When a surface Cu atom (bonded to 8 Cu, and to N of the adsorbate; 0.1 Å above the adsorbate-free surface's top heavy atom) beside intact adsorbed aniline on clean Cu(100) surface (θ = 0.99 nm⁻²) is calculated with r²SCAN+rVV10, the smallest bond length d(Cu–Cu) is 2.49 Å, the d_max(Cu–Cu) is 2.59 Å and the copper–nitrogen bond distance to the adsorbate is 2.23 Å.